Calculated properties

## AgIn2N (P4/mmm)
SevenNet-0 (machine-learned potential) results
average volume per atom: 24.3 Å³ per atom